compound	symmetry	method	result	expt.
Pb2MnAlO2(BO3)2	P21/c	r2SCAN+U	depth of the opposite-spin VBM below the overall VBM 0.97 eV; energy separation between the spin-up and spin-down conduction band minima 0.91 eV	-
intermetallic BaLa5In6	P2/m	r²SCAN	heat of formation -0.60 eV/atom	-
tantalum chromium silicide (Ta2Cr3Si)	P63/mmc	r²SCAN	ε2 at 3 eV excluding the intraband (Drude) term 21; ε2 at 5 eV excluding the intraband (Drude) term 11	-
Fe5Cr(PO4)6	R3	r2SCAN+U	second-order elastic constant C11 261 GPa; second-order elastic constant C12 136 GPa; second-order elastic constant C13 104 GPa; second-order elastic constant C33 219 GPa; second-order elastic constant C44 56.3 GPa; second-order elastic constant C14 2.6 GPa	-
gadolinium arsenide	Fm-3m	r2SCAN+rVV10	occupation n_5d per Gd atom 2.0; occupation n_4f per Gd atom 7.1; mean energy of the filled gadolinium 4f states measured from the Fermi level -5.03 eV; occupation n_4s per As atom 1.5; mean energy of the filled arsenic 4s states measured from the Fermi level -10.17 eV; occupation n_4p per As atom 3.9	-
intermetallic Y2NiPd3Ga4	P-4m2	r²SCAN	occupation n_4s per Ga atom 1.2; mean energy of the filled gallium 4s states measured from the Fermi level -6.81 eV; occupation n_4p per Ga atom 2.3; mean energy of the filled gallium 4p states measured from the Fermi level -2.98 eV	-
calcium manganese zinc phosphide (CaMnZnP)	P4/nmm	r²SCAN	calculated band gap 0.00 eV	-
intermetallic Ag5Sn3	Cmcm	r²SCAN	color coordinate L* 89; CIELAB a* -1; CIELAB yellow-blue coordinate b* 1; C* (CIELAB color) 2	-
aluminum tin telluride (Al4SnTe7)	Pmn21	r2SCAN+rVV10	energy offset between the first and second valence bands 0.00 eV	-
zirconium rhodium phosphide (ZrRhP)	P21/m	r²SCAN	ħω_p (intraband, unscreened) 2.19 eV; lowest of the three principal unscreened plasma energies 1.51 eV; lowest plasmon energy 20.34 eV; solar absorptance at zero transmittance 49 %; light transmittance τv of a 10 nm layer 17 %; width of the energy range where the principal components of Re ε differ in sign 0.00 eV	-
thallium zirconium sulfide (Tl2ZrS3)	P21/m	r²SCAN	r2SCAN band gap without spin-orbit coupling 1.04 eV	-
intermetallic Sc3Rh2PdSn3	P-62m	r²SCAN	average Bader charge of Sc 1.57 e; average Bader charge of Rh -1.49 e; average Bader charge of Pd -1.09 e; average Bader charge of Sn -0.22 e	-
radium manganese neptunium oxide (Ra2MnNpO6)	Fm-3m	r2SCAN+U	heat of formation -3.08 eV/atom	-
Ti8C3P2N3	P-3m1	r²SCAN	width of the energy range where the principal components of Re ε differ in sign 0.00 eV; ⟨ε2^inter⟩ (800–2500 nm) 46	-
GeSeS	Pmm2	r2SCAN+rVV10	shear modulus G 13.9 GPa; tensile modulus 36.2 GPa; Poisson coefficient 0.30; crystallographic density Dx 4.19 g/cm³; bulk modulus of elasticity 22.7 GPa; universal anisotropy index A^U 21	GeSeS (β): density = 3.6 g/cm³ (after shock compression)
intermetallic LaNiAu2	Cmcm	r²SCAN	color coordinate L* 78; CIELAB a* 0.00; CIELAB yellow-blue coordinate b* 7; C* (CIELAB color) 7	-
C9H9Br2CuN2	C2/m	r2SCAN+rVV10	mh* (∥ b) 5.3 m_e	-
KGaP2O7	P21/c	r²SCAN	electron effective mass along [010] 0.46 m_e; electron effective mass along a direction 10° from [10−1] 0.53 m_e; electron effective mass along a direction 16° from [101] 0.55 m_e	-
Ba5As2PO	Cmc21	r2SCAN+rVV10	closest Ba–O contact distance 2.54 Å; closest As–P contact distance 3.21 Å; closest Ba–P contact distance 3.21 Å; closest Ba–As contact distance 3.22 Å	-
barium bismuth oxide (Ba4Bi2O)	I4mm	r2SCAN+rVV10	E above hull 0.0 meV per atom; E_coh 4.14 eV/atom; crystallographic density Dx 6.29 g/cm³; E_form (SOC) -1.715 eV/atom	-
intermetallic MgVFe4	F-43m	r²SCAN	real part of the dielectric function at 633 nm -3.3; imaginary part of the dielectric constant at a wavelength of 633 nm 25	-
Ca2NiIrO6	C2/m	HSE06	largest unsigned sphere-projected magnetic moment among nickel sites 1.69 μ_B; largest unsigned sphere-projected magnetic moment among iridium sites 1.22 μ_B; largest unsigned sphere-projected magnetic moment among oxygen sites 0.20 μ_B	-
intermetallic ScCoRu	Imma	r²SCAN	occupation n_3d per Sc atom 1.8; mean energy of the filled scandium 3d states measured from the Fermi level -2.17 eV; occupation n_3d per Co atom 7.7; mean energy of the filled cobalt 3d states measured from the Fermi level -2.47 eV; occupation n_4d per Ru atom 7.4; mean energy of the filled ruthenium 4d states measured from the Fermi level -2.88 eV	-
calcium magnesium titanium oxide (CaMgTi2O6)	C2/c	r²SCAN	electron DOS mass mde 11 m_e; NC (300 K) 8.7e+20 per cm³; energy separation to the next conduction band 0.23 eV; valence-band hole effective mass 4.1 m_e; hole density-of-states effective mass 6.8 m_e; effective valence band density of states (300 K) 4.5e+20 per cm³	-
Na4Ac3SbS8	R-3m	r2SCAN+rVV10	average Bader charge of Na 0.86 e; average Bader charge of Ac 2.03 e; average Bader charge of Sb 1.28 e; average Bader charge of S -1.36 e	-
Ba3CuSb2O9	C2/m	r2SCAN+U	heat of formation -2.26 eV/atom	-
RbBa2SbO5	Immm	r²SCAN	calculated band gap 3.26 eV	-
C8H8BrN3O2S	P-1	r2SCAN+rVV10	E above hull 258 meV per atom; E_coh 4.77 eV/atom; crystallographic density Dx 1.91 g/cm³	-
cobalt hafnium fluoride (CoHfF6)	R-3m	r2SCAN+U shifted to the HSE06 gap	threshold energy for direct absorption of 1 per micrometer 7.08 eV; calculated onset–gap separation (E_onset − E_gap) 1.94 eV; threshold energy for direct absorption of 10 per micrometer 7.16 eV; α at 589 nm (direct transitions only) 0.00 per μm; η_max of an ideal 0.5 μm thick solar cell (direct transitions only) 0.0 %	-
Sb2Te2Se	R3m	r2SCAN+rVV10	average QTAIM atomic volume of Sb 24.8 Å^3; average QTAIM atomic volume of Te 35.9 Å^3; average QTAIM atomic volume of Se 32.5 Å^3	-
ordered Sr2Sb0.5As0.5	P4/mmm	r2SCAN+rVV10	second-order elastic constant C11 56.8 GPa; second-order elastic constant C12 30.3 GPa; second-order elastic constant C13 13.5 GPa; second-order elastic constant C33 74.3 GPa; second-order elastic constant C44 13.1 GPa; second-order elastic constant C66 30.9 GPa	-
Sc4GeAs2S	P2/m	r²SCAN	real part of the dielectric function at 633 nm 7.5; imaginary part of the dielectric constant at a wavelength of 633 nm 13	-